Computed values

Compound; Space group; Functional; Result
GaSrGeH; P3m1; r2SCAN with spin-orbit coupling; "energy separation between the valence-band maximum and the split-off band in r2SCAN 0.177 eV; VBM spin splitting (r2SCAN) 0.000 meV; α_R (VBM, r2SCAN) 0.00 eV Å; r2SCAN spin splitting at the conduction band minimum 0.000 meV; CBM Rashba splitting parameter calculated with r²SCAN 0.10 eV Å"
chalcopyrite GaCuTe2; I-42d; r2SCAN with spin-orbit coupling; "energy separation between the valence-band maximum and the split-off band in r2SCAN 0.550 eV; VBM spin splitting (r2SCAN) 1 meV; α_R (VBM, r2SCAN) 0.10 eV Å; fraction of the valence-band-edge spin texture along a single axis (r2SCAN) 50 %; r2SCAN overall share of valence-band-edge spins along a single axis 50 %"
SrLiSb; Pnma; r2SCAN with spin-orbit coupling; "energy separation between the valence-band maximum and the split-off band in r2SCAN 0.620 eV; VBM spin splitting (r2SCAN) 0.000 meV; α_R (VBM, r2SCAN) 0.00 eV Å; r2SCAN spin splitting at the conduction band minimum 0.000 meV; CBM Rashba splitting parameter calculated with r²SCAN 0.00 eV Å"